Crystal & Space group & Functional & Result \\
\hline
monoclinic Sr2Mg3CdAs4 & Cm & the Wannier-Mott model (on r2SCAN's masses and permittivity) & radius of the exciton by the Wannier-Mott model 44.5 Å; binding energy of the exciton by the Wannier-Mott model 0.020 eV \\
CsScSnSe4 & Pm & r2SCAN+rVV10 & net magnetic moment 0.00 μB/atom \\
orthorhombic YRhC2 & Amm2 & DFT (r2SCAN) & volume 13.3 Å³/atom \\
Sc3Zr3CuPb2 & P-62m & DFT (PBE) & density 7.26 g/cm³; energy above competing phases 106 meV/atom; cohesive energy 4.70 eV/atom; states at Fermi level 1.67 per eV per atom \\
tetragonal Y2SiS & I4_1/amd & DFT (r2SCAN) & formation energy -1.62 eV/atom \\
wolframite-type scandium tantalate & - & r2SCAN+rVV10 & net magnetic moment 0.00 μB/atom \\
grattarolaite (Fe3O3(PO4)) & R3m & r2SCAN+U & lowest optical vibration at Γ in either order 21 cm⁻¹; spin-phonon shift at Γ 26 cm⁻¹ \\
rhombohedral potassium hexafluorovanadate(V) & R-3 & r2SCAN+rVV10 & net magnetic moment 0.00 μB/atom \\